Computed values

When W on Si's site in 3C-SiC (F-43m) (charge +1, 1 unpaired electron, no free-carrier scattering, 1e20 defects/cm³, 300 K, relaxation-time approximation) is calculated with r2SCAN + T-matrix and Boltzmann transport (remark: this method missed its lab check on dopants that give free carriers; the defect's scattering is probably a little low; leaves out scattering by the defect's spin or reorientation; the force constants are rough), the frequency up to which the spectral thermal conductivity integrates to 50% of κ_lat is 5.4 THz and the mean free path below which phonons carry 50% of the heat is 120 nm.